Computed values

compound	space group	system	theory	density of states within about 0.4 eV of the Fermi level [states/eV per atom]
Mn3Se4	P63/m	no spin	MS0	0.513
ordered Sc4GeNSe1.5S0.5	C2/m, No. 12	-	DFT (r2SCAN)	0.316